First-principles data

Crystal & Symmetry & System & Theory & Largest dynamically screened local magnetic moment along a single axis in the paramagnetic phase (DMFT) [Bohr magnetons] & Largest equal-time local moment along one axis in DMFT [Bohr magnetons] \\
\hline
MoO$_{5}$S & P4/n & double counting: following, kelvin: 600 & r2SCAN+DMFT at 600 K, paramagnetic & 2.70 & 2.88 \\